Calculated properties

At the transition-state theory on HSE06-D3(BJ)//r2SCAN+rVV10 level, the reaction O-Sn(iPr)(NMe2)2* + H2O → O-Sn(iPr)(NMe2)(OH)* + HNMe2 (co-reactant's ligand exchange; following O-H* + Sn(iPr)(NMe2)3 → O-Sn(iPr)(NMe2)2* + HNMe2; the grafted Sn is bonded to two O of the surface) on amorphous InGaZnO4 surface with an OH density of 6.9 nm⁻² (1.16 nm² supercell) (remark: r2SCAN+rVV10 missed its lab check on barriers; one patch of a glass that a learned potential made) shows a log rate (base 10, s⁻¹ per free site) with the gas at 1 Torr as the initial state, at 100 °C of 2.3, a log rate (base 10, s⁻¹ per free site) with the gas at 1 Torr as the initial state, at 200 °C of 2.3, a log rate (base 10, s⁻¹ per free site) with the gas at 1 Torr as the initial state, at 300 °C of 2.3, a log rate (base 10, s⁻¹ per free site) with the gas at 1 Torr as the initial state, at 400 °C of 2.3, a log10 of the surface reaction rate constant in s⁻¹, starting from the adsorbed state, at 100 °C of 2.7 and a log10 of the surface reaction rate constant in s⁻¹, starting from the adsorbed state, at 200 °C of 4.9.